Calculated properties

| formula | symmetry | theory | excess enthalpy over a mechanical mixture of F-43m HfIrSb and F-43m HfIrBi [meV atom⁻¹] |
|---|---|---|---|
| Bi3Ir4Hf4Sb | P-43m, #215 | r2SCANh | 1.259 |